Simulation summary

When CdI2-type GeI2 in P-3m1 (+1.5% biaxial strain in the (0001) plane, other dimensions held) is calculated with r²SCAN+rVV10, the strain energy Es is 2.765 meV per atom and the mean in-plane stress σ∥ (positive = tensile) is 0.801 GPa.
We ran DFT (LDA) on tetragonal SrC2 in I4/mmm (+0.5% biaxial strain in the (100) plane) and found that its strain energy Es is 0.276 meV per atom and its mean in-plane stress σ∥ (positive = tensile) is 0.775 GPa.
We ran DFT-PBEsol on NaAgF2 in P21/m (+1% uniaxial strain along [100]) and found that its strain energy Es is 0.201 meV per atom and its uniaxial stress σ (positive in tension) is 0.472 GPa.
We ran MACE-MPA-0 (machine-learned potential) on rhombohedral silver indium selenide (AgInSe2) in R-3m, no. 166 (-1.5% biaxial strain parallel to (11-20)) and found that its strain energy Es is 2.953 meV per atom and its mean in-plane stress σ∥ (positive = tensile) is -1.402 GPa.
When orthorhombic Sn4SiGe5 in Imm2, no. 44 (-2% biaxial strain parallel to (010)) is calculated with GFN1-xTB (tight binding), the strain energy Es is 4.939 meV per atom and the mean in-plane stress σ∥ (positive = tensile) is -1.492 GPa.
We ran DFT (LDA) on rhombohedral TlCsO2 in R-3m, no. 166 (-0.75% biaxial strain parallel to (0001)) and found that its strain energy Es is 1.175 meV per atom and its mean in-plane stress σ∥ (positive = tensile) is -1.470 GPa.
We ran DFT-PBEsol on triclinic GaAlCdSe3Te in P1, no. 1 (+1.5% biaxial strain parallel to (100)) and found that its strain energy Es is 2.482 meV per atom and its mean in-plane stress σ∥ (positive = tensile) is 0.966 GPa.
We ran PET-MAD-S 1.6 (machine-learned potential) on calcite-type gallium borate (uniaxial [0001] strain of -0.8%) and found that its strain energy Es is 0.418 meV per atom and its uniaxial stress σ (positive in tension) is -1.982 GPa.
When tetragonal Cr3V2 in I4/mmm, no. 139 (+1% biaxial strain parallel to (110)) is calculated with MACE-MPA-0 (machine-learned potential), the strain energy Es is 2.665 meV per atom and the mean in-plane stress σ∥ (positive = tensile) is 3.409 GPa.
When trigonal V2Ag2MgBaO8 in P-3, no. 147 (uniaxial [1-100] strain of +0.75%) is calculated with DFT-PBEsol, the strain energy Es is 0.222 meV per atom and the uniaxial stress σ (positive in tension) is 0.714 GPa.
When B1 zinc oxide (uniaxial [001] strain of +0.75%) is calculated with SCAN+rVV10, the strain energy Es is 0.197 meV per atom and the uniaxial stress σ (positive in tension) is 0.793 GPa.
When In4NPAs2 in R3m (-2% uniaxial strain along [1-100]) is calculated with hybrid DFT (HSE06), the strain energy Es is 2.229 meV per atom and the uniaxial stress σ (positive in tension) is -1.532 GPa.